First-principles data

Crystal & Space group & Functional & Remark & Mean atomic volume [Å3/atom] \\
\hline
Ta$_3$AlC & #221 & r2SCAN & - & 15.6 \\
InAlNSb & #8 & PET-MAD-S 1.6 (machine-learned potential) & doubtful: it relaxed to a cell whose proportions differ from the given one's by over 8% & 19.4 \\